| Crystal | Symmetry | System | Functional | Remark | Result |
|---|---|---|---|---|---|
| Te-doped 2H-WS₂ (P63/mmc, 6.25% of S sites substituted, 2.3×10²¹ cm⁻³) | - | bulk layered crystal, periodic array of neutral dopants, at the undoped r2SCAN+rVV10 lattice, no spin-orbit coupling | HSE06 on r2SCAN+rVV10 geometries | not checked against measurements | Ec(0.25 of K→H) − E_CBM in the undoped host 0.125 eV; change on doping in the energy of the conduction valley at 0.25 of the way from K to H relative to the band edge 0.179 eV |
| InGaZnO₄ (space group R3m) doped with 1.4×10²¹ cm⁻³ Se on 11.1% of the Ga sites | - | crystal with Ga and Zn in separate layers, periodic array of neutral dopants, at the undoped r2SCAN lattice, site symmetry m, no spin-orbit coupling | LAK on r2SCAN geometries | not checked against measurements; another form is close in energy, and other methods may prefer it; other states lie between the host-like edges | calculated doping-induced change in the separation of the host-like conduction and valence band edges 0.384 eV |
| aminated monoclinic HfO2(001), with 3.8 bridging NH2 and 3.8 bridging OH per nm² | - | O atom (in C5HF6O2; bonded to C, and to Hf of the surface) of reacted hexafluoroacetylacetone (enol) (split into C5HF6O2 (on Hf) and H (on O)), coverage 0.95 per nm² | r2SCAN ΔSCF on r2SCAN+rVV10 geometries | its lab check passed, but had no case like this; the surface is metastable, as it has a lower form; other products may be lower | O 1s core-level binding energy (CLBE, from the surface's pre-adsorption vacuum level, aligned to one measured peak) 536.40 eV; O 1s core-level shift with respect to the substrate line 1.69 eV; initial-state O 1s chemical shift referenced to the substrate signal 0.98 eV; screening component of the substrate-referenced oxygen 1s binding-energy shift 0.71 eV |
| surface-fluorinated monoclinic ZrO₂(001) bearing 7.5 bridging fluorine atoms per square nanometer | - | surface O atom (bonded to 2 Zr, and to Si of the adsorbate; level with the adsorbate-free surface's top heavy atom) beside reacted SiMe3Cl (split into C3H9Si (on O) and Cl (on Zr)), coverage 0.93 per nm² | r2SCAN ΔSCF on r2SCAN+rVV10 geometries | its lab check passed, but had no case like this; other products may be lower | O 1s core-level binding energy (CLBE, from the surface's pre-adsorption vacuum level, aligned to one measured peak) 536.78 eV; O 1s core-level shift with respect to the substrate line 0.65 eV; initial-state O 1s chemical shift referenced to the substrate signal 0.09 eV; screening component of the substrate-referenced oxygen 1s binding-energy shift 0.56 eV |
| hexagonal TaSi₂ (tantalum disilicide) | P6₂22, hexagonal | point defect Os_Ta, rich limits set by the pure elements or spontaneous vacancies, ignoring other compounds | RPBE on r2SCAN geometries | not checked against measurements | heat of solution of bulk osmium at the Ta-rich limit 1.23 eV; heat of solution of bulk osmium at the Si-rich limit -0.10 eV |
| hydroxylated α-Al2O3(0001), with 15.3 bridging OH per nm² | - | reaction O-GaEt2* + H2O → O-GaEt(OH)* + C2H6 (co-reactant's ligand exchange; following O-H* + GaEt3 → O-GaEt2* + C2H6; the grafted Ga is bonded to one O and one OH of the surface), 1.37 nm² cell | transition-state theory on rev-vdW-DF2//r2SCAN+rVV10 | r2SCAN+rVV10 missed its lab check on barriers | base-10 logarithm of the forward reaction rate constant (s⁻¹) from the adsorbed complex at 300 °C 5.0; base-10 logarithm of the forward reaction rate constant (s⁻¹) from the adsorbed complex at 400 °C 6.3 |
| SiO₂(101) (α-cristobalite, 4.9 single silanols/nm²) | - | band of the wag of OH2 bonded to La (mixed with the rock of OH2 bonded to La; one mode per cell) at the reacting site before the step La-O-H* + HfCl4 → La-O-HfCl3* + HCl (earlier: LaCp3 binds at O-H and loses Cp as CpH, then H2O replaces the grafted group's Cp with OH, releasing CpH (twice)), 1.6 nm² cell | r2SCAN+rVV10 | such values missed their lab check in r2SCAN+rVV10; other bonds also changed, which the equation doesn't show; less sure, as it couples to atoms that were held | ω_harm 611 cm-1; harmonic frequency ω of the deuterated analog (D for H) 447 cm-1 |
| ethanethiol inhibitor adsorbed on uncovered Cu(110) | - | coverage 0.93 per nm², intact | r2SCAN+rVV10 | - | min. d(S–Cu), adsorbate S to surface Cu 2.24 Å; largest S-H bond length change upon adsorption 0.010 Å |
| cubic boron nitride | - | point defect Fe_B, charge -1, spin 2, about D2d symmetry, nucleus: N with 4 B at 1.54 to 1.57 Å, 3.99 Å from the atom with the most spin, mean of 8 alike | HSE | - | isotropic hyperfine parameter A_iso of ¹⁴N 0.83 MHz; ¹⁴N anisotropic hyperfine constant b (A∥ = a + 2b) 0.16 MHz; ¹⁴N nuclear quadrupole coupling constant -0.52 MHz; quadrupolar asymmetry parameter ηQ 0.03; atomic spin population (Voronoi partitioning) 0.006 electrons; Ns↑ − Ns↓ in the atom's PAW sphere 0.001 electrons |
| tetragonal TaTiN₂ | I4₁/amd, tetragonal | vacancy-assisted diffusion of substitutional Sn on N sites, an ordered alloy | r²SCAN | this method missed its lab check; diffusion in real samples may be far faster | Q with thermal equilibrium vacancies (relative to N₂) 3.76 eV |
| chd adsorbed on Mo(110) precovered with 10.7 O per nm² | - | 1.12 nm² cell, chd: 1,3-cyclohexadiene | optB88-vdW//rev-vdW-DF2 | the same calculation in rev-vdW-DF2 missed its lab check on clean surfaces; the layer rearranges into a higher form than its reference, and a lower one may exist; the layer has a lower arrangement that the search missed | surface binding energy of the adsorbate, Eb (negative if bound) -1.96 eV; shift in adsorption energy vs. the clean surface (positive if weaker) 0.49 eV |
| single Ti atom adsorbed at the B step edge (triangular microfacet) of Rh(111) | - | - | transition-state theory on PBEsol | the same calculation in r2SCAN+rVV10 missed its lab check on barriers | hopping rate per path for step descent at 25 °C 0.073 s⁻¹; hopping rate per path for step descent at 100 °C 39 s⁻¹; hopping rate per path for step descent at 250 °C 49000 s⁻¹; hopping rate per path for step descent at 400 °C 2.6e+06 s⁻¹ |
| amorphous phase of In-Ga-Zn-O with 1:1:2 cation stoichiometry | - | O atom (neighbours Ga at 1.81 Å (which has 4 O), Ga at 1.99 Å (4 O), In at 2.13 Å (4 O); 2.36 Å from the defect) at an O vacancy with one H 2.2 Å away (charge -1; as H on metal; the missing O was bonded to 2 Ga and 1 Zn; the metals nearest to the vacant site are Ga at 1.6 Å, Zn at 1.7 Å, Ga at 2.7 Å, Zn at 3.1 Å and Zn at 3.2 Å) | HSE06 on r2SCAN geometries | such values missed their lab check; a learned potential made the glass; metals trap two of the electrons, and in HSE06 such forms are almost never as stable as charge +1; includes a lasting rearrangement of the glass | C_Q(¹⁷O) 4.96 MHz; ηQ 0.40 |
| HfZrO₄ (HZO) | Pc, monoclinic | Al_Hf–Si_Hf pair, polar orthorhombic phase, Hf and Zr in alternate (001) planes, charge 0, spin 1/2, about C1 symmetry | PBEsol on HSE06 geometries | a lower, rearranged state exists | N↑ − N↓ summed over all Al atoms -0.01 electrons; N↑ − N↓ summed over all Hf atoms 0.00 electrons; N↑ − N↓ summed over all O atoms 1.01 electrons; N↑ − N↓ summed over all Si atoms 0.00 electrons; N↑ − N↓ summed over all Zr atoms -0.01 electrons |
| amorphous In-Ga oxide (In:Ga = 1:2) | - | In atom (bonded to 6 O; to 5 O without the defect; 3.41 Å from the defect) at an O vacancy (charge 0; the missing O was bonded to 3 Ga; nearest metals Ga at 1.5 Å, Ga at 1.6 Å, Ga at 2.6 Å, In at 3.1 Å and Ga at 3.4 Å) | r²SCAN | such values missed their lab check, which had only other elements; a learned potential made the glass | QCC C_Q for In-115 -166 MHz; ηQ 0.67 |
| pristine wurtzite ZnO(10-10) | - | reaction WF5* → WF4* + F* (further dissociation; following WF6 → WF5* + F*; the grafted W is bonded to one O of the surface), 1.34 nm² cell | transition-state theory on RPBE//r2SCAN+rVV10 | not checked against measurements; this method's largest rise lies between other states | log10(k/s⁻¹) from an intermediate at 100 °C 10.3; log10(k/s⁻¹) from an intermediate at 200 °C 11.0; log10(k/s⁻¹) from an intermediate at 300 °C 11.4; log10(k/s⁻¹) from an intermediate at 400 °C 11.7 |
| β-phase Si₃N₄ (0001) surface with areal densities of 6.0 NH₂/nm² and 6.0 NH/nm² | - | band of the Si-N stretch of NH2 bonded to Hf and Si (4 modes per cell) at the reacting site after the step N-H* + HfCl4 → N-HfCl3* + HCl, 1.5 nm² cell | GGA-PBEsol | not checked against measurements; the product may have lower forms; rough, from few k-points | sum of the two in-plane components of the infrared intensity per cell 770 km/mol |
| reaction AlH2(acac)* → AlH2* + acac* on Al/Cu-terminated θ-CuAl2(101) | - | acac: acetylacetonate | r2SCAN+rVV10//rev-vdW-DF2 | this method puts whole depositions too far uphill | reaction energy with each species adsorbed separately 0.73 eV |
| post-reactive complex for Rh(C₂H₅)Cl₂ + Zn(C₂H₅)₂ → Rh(C₂H₅)₂Cl + Zn(C₂H₅)Cl (ligand exchange, gas phase) | - | singlet | PW6B95-D3(BJ)//ωB97X-D3(BJ) | not checked against measurements; a ground state's spin is unsure | enthalpy at 298 K with respect to the infinitely separated reactants -243.4 kJ/mol |
| 4H-silicon carbide | P6₃mc, hexagonal | Be_Si–Oᵢ pair, 4H polytype, charge -1, Cs symmetry, local vibrational mode: the 3rd highest of 4, in a phonon gap | r²SCAN | - | fractional contribution to the mode kinetic energy from a C neighbour 1.82 Å away from the Be of the defect 0.25; fractional contribution to the mode kinetic energy from a C neighbour 1.81 Å away from the Be of the defect 0.22; fraction of the mode's kinetic energy localized on the defect's Be atom 0.08; fractional contribution to the mode kinetic energy from a Si neighbour 1.67 Å away from the O of the defect 0.04; fraction of the mode's kinetic energy localized on the defect's O atom 0.04; fractional contribution to the mode kinetic energy from a C neighbour 1.93 Å away from the Be of the defect 0.03 |
| amorphous phase of In-Ga-Zn-O with 1:3:2 cation stoichiometry | - | In atom (neighbours O at 2.03, 2.14, 2.16, 2.23 and 2.24 Å; nearest metal Ga at 2.95 Å; 2.18 Å from the defect) at an O vacancy (charge +2; the missing O was bonded to 2 In and 1 Ga; nearest metals In at 2.2 Å, Ga at 2.8 Å, In at 3.0 Å, Zn at 3.2 Å and Ga at 3.3 Å) | r2SCAN ΔSCF | not checked against measurements; a learned potential made the glass; without the cell's charged background, about 0.2 eV higher per unit of positive charge | ΔBE(In 3d) relative to the In mean in the defect-free film 0.63 eV |
| bulk MgCl2 | R-3m | etch reaction MgCl2(s) + PF3(g) → MgCl2(PF3)(g) | RPBE//r2SCAN+rVV10 | only r2SCAN+rVV10 has a lab check's verdict | overall reaction energy, normalized per atom removed 1.44 eV |
| reaction Co(iPr-amd)2* → Co(CH3CH(CH3)NC(CH3)NC(CH3)CH3)(iPr-amd)* + H* on Co/Si-terminated CoSi(100) precovered with 2.6 CH3 per nm² | - | 1.56 nm² cell, iPr-amd: N,N'-diisopropylacetamidinate | RPBE//rev-vdW-DF2 | a bond is so stretched that an adsorbate may be little more than its pieces; the barrier may be far too high, as the path may not begin at the reactant's lowest pose; may be bound too weakly, as this method favours another spin; the reactant is unbound in this method, so this means little | intrinsic activation energy of the surface step, from the adsorbed reactant 0.72 eV |
| uncovered (0001) face of ruthenium | - | band of the skeletal bend at C bonded to Ni and O (mixed with the skeletal bend at Ni bonded to three C and three Ru; 2 modes per cell) at the reacting site after the step Ni(CO)4 → Ni(CO)3* + CO*, 1.0 nm² cell | GGA-PBEsol | such values missed their lab check in r2SCAN+rVV10; the product may have lower forms | ω_harm (intensity-weighted mean) 379 cm-1 |
| reaction Pt(MeCp)(CH3)2* → Pt(CH3)2* + (MeCp)* on Si-terminated PtSi(011) (axes b < a < c) | - | - | harmonic transition-state theory on rev-vdW-DF2 | this method missed its lab check on barriers; a pose with a barely broken bond is lower | 300 °C reverse rate constant per site at unit coverages, log10(k/s⁻¹) 3.6 |
| Si | Fd-3m | interstitial Ru at the Frank partial of interstitial type, Burgers vector 1/3⟨111⟩, line along ⟨110⟩, fault plane (111), core structure: 5/7 ring, with every atom fourfold, one defect per 15.4 Å of line | r²SCAN | this method missed its lab check | segregation energy to the dislocation with EF at VBM + 0.16 eV, sign chosen so that positive means attraction 1.19 eV; segregation energy to the dislocation with EF at VBM + 0.42 eV, sign chosen so that positive means attraction 1.19 eV |
| second intermediate in the aqueous cleavage of the Si-N bond of Si(NH2)F2-N(SiH3)2 (a cluster model of silicon nitride) by OH⁻ with N(CH3)4⁺ | - | 3 further explicit waters, etchant at 1 mol/L, its parts already together, associative path; at this point: adduct | ωB97M-V/SMD//B3LYP-D4 | - | WBI(Si–N_leaving) 0.56; central Si atomic charge (IAO) 1.84 e; IAO charge on the leaving N -1.33 e |
| Co | P63/mmc | under a constant hydrostatic tension of 2 GPa, in shear on (0001) along [1-100], other stresses relaxed, stress and strain counted from the hydrostatic state | GGA-PBEsol | - | total magnetic moment per 2-atom cell at 10.5% shear strain 3.19 μB; total magnetic moment per 2-atom cell at 14% shear strain 3.24 μB |
| Mg at the Σ19 symmetric tilt GB in fcc Al with boundary plane (331) and tilt axis [1-10] | - | substituting for Al, 2.88 solute atoms per nm² | r²SCAN | - | shortest Mg–Al interatomic distance 2.82 Å; grain boundary expansion relative to the clean boundary, measured along the boundary normal 0.14 Å |
| hexagonal gallium nitride | - | Ca_Ga–Mn_Ga pair, net spin 2 μB at charge +1 and 3 μB at charge 0 | DD-r2SCAN | such values missed their lab check | structural relaxation energy of the q = +1 state from the atomic positions of the q = 0 state 0.63 eV; HR factor, q = +1, starting at the q = 0 geometry 12; energy of the effective phonon mode at charge +1, 1D configuration coordinate for the +1/0 transition 49 meV; structural relaxation energy of the q = 0 state from the atomic positions of the q = +1 state 0.76 eV; HR factor, q = 0, starting at the q = +1 geometry 14; energy of the effective phonon mode at charge 0, 1D configuration coordinate for the +1/0 transition 50 meV |
| S on Si's site near the interface of Si4O5N2 on Si(001) | - | 2.9 Å into the Si from interface 1 | r²SCAN | one site in one model; the same calculation in HSE06 missed its lab check | +2/+1 trap level above the silicon valence band edge 0.00 eV; +1/0 trap level above the silicon valence band edge 0.65 eV |
| SiH₂Cl on Si-terminated tetragonal MoSi₂(112) with 2.4 (CH₃)₃CN nm⁻² preadsorbed | - | 1.65 nm² cell | rev-vdW-DF2 | - | net atoms-in-molecules (AIM) charge of the adsorbate -0.23 e; ΔΦ_ads 0.36 eV; upper end of the adsorbate's harmonic vibrational spectrum 2209 cm-1 |